crystal; system; method; ΔE_mix vs. isostructural 2D HfSnSe4 and 2D HfSnS4 [meV atom⁻¹]
HfSnSeS3; 2D sheet; DFT-PBEsol; 10.91